Q: What does DFT (PBE) give for Cs4ZrSnI12 in R-3m?
A: The electron band mass is 0.46 mₑ.

Q: What does hybrid DFT (HSE06) give for a sheet of TiS2?
A: The calculated E_gap is 0.8 eV.

Task: estimate the MACE-MPA-0 (machine-learned potential) result for Cs3BrI2 in P4/mmm.
Answer: elastic stiffness coefficient c44 3.32 GPa

Q: What does DFT (r2SCAN) give for Sr4VTaO8 in Cmmm?
A: The largest on-site spin moment is 1.740 μ_B.

Task: estimate the SevenNet-l3i5 (machine-learned potential) result for AlNb2Mo3Co7 in R3m.
Answer: atomic volume 13 Å³ per atom

Q: What does DFT (PBEsol) give for MoW2S9 in Cmmm?
A: The atomic volume is 27 Å³ per atom.

Task: estimate the DFT (LDA) result for TiMo in Cmmm (+3% uniaxial strain along [001]) (remark: doubtful).
Answer: elastic strain energy 6.401 meV atom⁻¹

Task: estimate the GW (G₀W₀@PBE) result for La2SSe2 in P-6m2 ((10-10) biaxial strain, ε = -1.2%).
Answer: calculated min. direct gap 2.468 eV